Formula, Symmetry, Case, Theory, Remark, Result
polar orthorhombic (Pca21) HfO2 with Sr on 6.25% of the cation sites and compensating vacancies on 3.12% of the O sites, -, "(001) film at 0% biaxial strain, one quasi-random Hf30Sr2O62 cell", HSE06 on r2SCAN+rVV10 geometries, not checked against measurements, calculated band gap (counting any defect levels) 5.19 eV
Ir, Fm-3m, "unsupported 0.68-nm-thick nanosheet with (110) faces, made, slab of 5 atomic layers, ordered O adlayer (9.5 atoms/nm²) on the top surface, 300 K, transport along [001]", PBEsol + non-self-consistent spin-orbit coupling on rescaled r2SCAN geometries, not checked against measurements, ballistic conductance per width (Fermi level shifted by -0.2 eV) 7.60 G₀/nm; ballistic conductance per width (Fermi level shifted by -0.1 eV) 7.16 G₀/nm; ballistic conductance per width (Fermi level shifted by +0.1 eV) 7.86 G₀/nm; ballistic conductance per width (Fermi level shifted by +0.2 eV) 9.08 G₀/nm
α-quartz SiO2, -, "Mg_Si–Mg_Si pair, charge 0, atom: Mg with 4 O at 1.88 to 2.16 Å, part of the defect", HSE06 ΔSCF on r2SCAN geometries, "such values missed their lab check, which had only other elements; the frozen core may make Mg's shifts 10 to 20% too large", core-level Mg 2p binding-energy shift (relative to Mg on Si's site at charge -2) 4.36 eV
B4 Al0.75Sc0.25N with 2.08% P occupancy of the anion site, -, "0 GPa, Al36Sc12PN47 quasirandom supercell, single configuration, one polar domain", HSE06 hybrid DFT, not checked against measurements, elastic constant C11 327 GPa; elastic constant C12 148 GPa; elastic constant C13 125 GPa; elastic constant C33 248 GPa; elastic constant C44 105 GPa